At the optB88-vdW on rev-vdW-DF2 geometries level, an ordered monolayer of the carboxylic acid C13H23F3O2 (R-COOH → RCOO* + ½ H2, R = 12,12,12-trifluorododecyl) on bare RuAl(110) surface (areal density 3.19 nm⁻², 2-molecule supercell) (remark: not checked against measurements; r2SCAN+rVV10's magnetism here may be an artefact; noisy by about 0.05 eV) shows a φ (uncoated substrate) of 4.92 eV.